DFT results

At the rev-vdW-DF2 level, CHNH* → CH* + NH* on Ru/Si-terminated RuSi(110) with the CsCl structure (remark: not checked against measurements) shows an energy of reaction with all species adsorbed separately of -0.11 eV.
At the transition-state theory on optB88-vdW//r2SCAN+rVV10 level, the reaction [C4H4N]* + Ru(tmm)(CO)3 → [C4H4N]Ru(tmm)(CO)2* + CO (Ru(tmm)(CO)3 = tricarbonyl(trimethylenemethane)ruthenium) at a full inhibitor layer of pyrrole (bound by pyrrole → C4H4N* + ½ H2; 3.9 per nm²) on bare TiN(100) (1.78 nm² cell, gas at 10 Pa) (remark: not checked against measurements; a higher saddle may lie on the way; from a constrained structure, not a true saddle; other bonds change too; with estimated vibrations) shows a log10(net TOF / s⁻¹) at 150 °C, without competing reactions of -19.4, a log10(net TOF / s⁻¹) at 250 °C, without competing reactions of -16.1 and a log10(net TOF / s⁻¹) at 350 °C, without competing reactions of -13.9.
At the harmonic transition-state theory on r2SCAN+rVV10//rev-vdW-DF2 level, the reaction SiOH* → OH* + Si* on Si-terminated hexagonal MoSi2(10-11) (remark: the same calculation in rev-vdW-DF2 missed its lab check on barriers) shows a log10 of the forward rate constant in s⁻¹ at 200 °C of 1.7, a log10 of the forward rate constant in s⁻¹ at 300 °C of 3.6, a log10 of the forward rate constant in s⁻¹ at 400 °C of 4.8 and a log₁₀(k_−1/s⁻¹), reverse step, per site with θ = 1 for each reacting adsorbate, T = 300 °C of 2.4.
According to r2SCAN-D4//ωB97X-D3(BJ), gaseous BBrI2 (name: bromodiiodoborane) (remark: not checked against measurements) has an IP_ad (cation rearranges during geometry optimization) of 9.11 eV, an EA_vert of 0.88 eV, an adiabatic electron affinity EA_ad of 1.33 eV and an anion vertical detachment energy of 2.09 eV.